compound; symmetry; case; method; result
TiNiAl6; C2; uniaxially strained by -1.6% along [100]; MEAM (force field); "elastic strain energy 1.234 meV per atom; σ (uniaxial, tension positive) -1.634 GPa"
Sn5Si3; P-4m2; +3.38% [110]/[001] shear strain; GFN1-xTB (tight binding); "elastic strain energy 2.396 meV per atom; τ_shear 0.847 GPa"
HfCrN; P4/nmm; uniaxially strained by +2% along [001], zero transverse strain; PET-OMAD-S (machine-learned potential); "elastic strain energy 5.697 meV per atom; σ (uniaxial, tension positive) 7.667 GPa"
NbO2; I4_1/amd; (001) biaxial strain, ε = +1.5%; MACE-MPA-0 (machine-learned potential); "elastic strain energy 7.855 meV per atom; average in-plane stress (tensile positive) 6.231 GPa"